Crystal	System	Method	Remark	Result
GaN	Au(Ga) defect	DD-RSH-CAM	spin-orbit coupling matters here, and is left out; less sure for a partly filled d or f shell	transition level above valence band (+1/0) 1.25 eV; transition level below conduction band (+1/0) 2.39 eV; transition level above valence band (0/-1) 1.92 eV; transition level below conduction band (0/-1) 1.71 eV; transition level above valence band (-1/-2) 2.56 eV; transition level below conduction band (-1/-2) 1.07 eV
free-standing 1T-ZrS2 monolayer with one Zr atom replaced by vanadium	-	r²SCAN+rVV10	such values missed their lab check	transition level above valence band (0/-1) 0.75 eV; transition level below conduction band (0/-1) 0.78 eV; transition level relative to the vacuum level (0/-1) -6.05 eV; transition level above valence band (-1/-2) 1.75 eV; transition level below conduction band (-1/-2) -0.21 eV; transition level relative to the vacuum level (-1/-2) -5.05 eV